First-principles data

Q: What does r²SCAN+rVV10 give for Tl2ZnBr4 [P2_1/m]?
A: The density of states effective mass for electrons is 0.88 m_0, the electron effective density of states (Nc) at 300 K is 2.1e+19 cm⁻³, the energy separation between the two lowest conduction bands is 0.16 eV, the effective mass of holes is 1.2 m_0, the hole density-of-states effective mass is 3.5 m_0 and the N_V (300 K) is 1.7e+20 cm⁻³.

Task: estimate the r²SCAN+U result for Ra3Ti3O8 [P-1].
Answer: density of states effective mass for electrons 2.6 m_0, electron effective density of states (Nc) at 300 K 1e+20 cm⁻³, ΔE to next CB (same spin) 0.03 eV, effective mass of holes 1.7 m_0, hole density-of-states effective mass 2.5 m_0 and N_V (300 K) 9.9e+19 cm⁻³

Task: estimate the r²SCAN+rVV10 result for Rb3La3US8 [R-3m].
Answer: density of states effective mass for electrons 2.7 m_0, electron effective density of states (Nc) at 300 K 1.1e+20 cm⁻³, ΔE to next CB (same spin) 0.21 eV, energy offset to the CBM of the other spin channel 0.75 eV, effective mass of holes 3.3 m_0 and hole density-of-states effective mass 2.2 m_0

Task: estimate the r²SCAN+rVV10 result for RbErSeS [R3m].
Answer: density of states effective mass for electrons 1.3 m_0, electron effective density of states (Nc) at 300 K 3.8e+19 cm⁻³, energy separation between the two lowest conduction bands 2.52 eV, effective mass of holes 0.78 m_0, hole density-of-states effective mass 1.6 m_0 and N_V (300 K) 5.2e+19 cm⁻³

Task: estimate the r2SCAN result for AcGaZrO5 [C2/c].
Answer: density of states effective mass for electrons 0.46 m_0, electron effective density of states (Nc) at 300 K 7.7e+18 cm⁻³, energy separation between the two lowest conduction bands 0.47 eV, effective mass of holes 3.0 m_0, hole density-of-states effective mass 6.8 m_0 and N_V (300 K) 4.4e+20 cm⁻³

Q: What does r²SCAN+rVV10 give for Tl2OsCl6 [I4/mmm]?
A: The density of states effective mass for electrons is 9.0 m_0, the electron effective density of states (Nc) at 300 K is 6.7e+20 cm⁻³, the ΔE to next CB (same spin) is 0.00 eV, the effective mass of holes is 3.4 m_0, the hole density-of-states effective mass is 4.4 m_0 and the N_V (300 K) is 2.3e+20 cm⁻³.

Q: What does r²SCAN+rVV10 give for RbS2 [I-42d]?
A: The density of states effective mass for electrons is 4.0 m_0, the electron effective density of states (Nc) at 300 K is 2e+20 cm⁻³, the energy separation between the two lowest conduction bands is 0.23 eV, the effective mass of holes is 5.8 m_0, the hole density-of-states effective mass is 11 m_0 and the N_V (300 K) is 9.1e+20 cm⁻³.

Task: estimate the r2SCAN result for CaHf15O31 [P1].
Answer: density of states effective mass for electrons 3.4 m_0, electron effective density of states (Nc) at 300 K 1.6e+20 cm⁻³, energy separation between the two lowest conduction bands 0.78 eV, effective mass of holes 3.6 m_0, hole density-of-states effective mass 3.8 m_0 and N_V (300 K) 1.8e+20 cm⁻³

Q: What does r²SCAN+rVV10 give for Na2TbDyTe4 [P2/m]?
A: The density of states effective mass for electrons is 1.1 m_0, the electron effective density of states (Nc) at 300 K is 3.1e+19 cm⁻³, the energy separation between the two lowest conduction bands is 0.00 eV, the effective mass of holes is 0.53 m_0, the hole density-of-states effective mass is 0.97 m_0 and the N_V (300 K) is 2.4e+19 cm⁻³.

Task: estimate the r2SCAN result for Ba2ScPaO6 [Fm-3m].
Answer: density of states effective mass for electrons 43 m_0, electron effective density of states (Nc) at 300 K 7.1e+21 cm⁻³, energy separation between the two lowest conduction bands 0.44 eV, effective mass of holes 1.3 m_0, hole density-of-states effective mass 13 m_0 and N_V (300 K) 1.1e+21 cm⁻³

Task: estimate the r²SCAN+rVV10 result for LiCa2PuTe4 [P2/m].
Answer: density of states effective mass for electrons 12 m_0, electron effective density of states (Nc) at 300 K 1.1e+21 cm⁻³, ΔE to next CB (same spin) 0.05 eV, effective mass of holes 0.52 m_0, hole density-of-states effective mass 0.56 m_0 and N_V (300 K) 1.1e+19 cm⁻³

Task: estimate the r2SCAN result for BaYSi4N7 [P63mc].
Answer: density of states effective mass for electrons 0.50 m_0, electron effective density of states (Nc) at 300 K 8.9e+18 cm⁻³, energy separation between the two lowest conduction bands 0.11 eV, effective mass of holes 2.0 m_0, hole density-of-states effective mass 5.3 m_0 and N_V (300 K) 3.1e+20 cm⁻³

Q: What does r2SCAN give for KMg2ReN4 [Pmn2_1]?
A: The density of states effective mass for electrons is 3.3 m_0, the electron effective density of states (Nc) at 300 K is 1.5e+20 cm⁻³, the energy separation between the two lowest conduction bands is 0.00 eV, the effective mass of holes is 4.0 m_0, the hole density-of-states effective mass is 4.0 m_0 and the N_V (300 K) is 2e+20 cm⁻³.

Q: What does r2SCAN give for Cs2Ba2NpO6 [C2/m]?
A: The density of states effective mass for electrons is 11 m_0, the electron effective density of states (Nc) at 300 K is 9.6e+20 cm⁻³, the ΔE to next CB (same spin) is 0.00 eV, the energy offset to the CBM of the other spin channel is 0.09 eV, the hole density-of-states effective mass is 23 m_0 and the N_V (300 K) is 2.8e+21 cm⁻³.

Task: estimate the r2SCAN result for Fr2KGdF6 [P-1].
Answer: density of states effective mass for electrons 0.56 m_0, electron effective density of states (Nc) at 300 K 1.1e+19 cm⁻³, ΔE to next CB (same spin) 0.07 eV, energy offset to the CBM of the other spin channel 0.06 eV, effective mass of holes 19 m_0 and hole density-of-states effective mass 22 m_0

Task: estimate the r²SCAN+rVV10 result for RbAg2VS4 [Ama2].
Answer: density of states effective mass for electrons 4.4 m_0, electron effective density of states (Nc) at 300 K 2.3e+20 cm⁻³, energy separation between the two lowest conduction bands 0.00 eV, effective mass of holes 1.6 m_0, hole density-of-states effective mass 5.0 m_0 and N_V (300 K) 2.8e+20 cm⁻³